{"formula": "CdNiCl₄", "sg": "C2/m", "case": "ε_[010] = -1.2%, uniaxial", "xc": "r2SCAN+rVV10", "net spin moment [μB/atom]": 0.33}
{"formula": "V₃Mn₃Sn₂", "sg": "P6̄m2", "case": "(0001) biaxial strain, ε = +1.6%", "xc": "revPBE", "net spin moment [μB/atom]": 0.34}
{"formula": "Ru₂FeV", "sg": "Fm3̄m", "xc": "revPBE", "net spin moment [μB/atom]": 1.05}
{"formula": "LiGaVS₄", "sg": "Imma", "case": "under biaxial strain of +3% in the (100) plane, other dimensions fixed", "xc": "PBEsol", "net spin moment [μB/atom]": 0.14}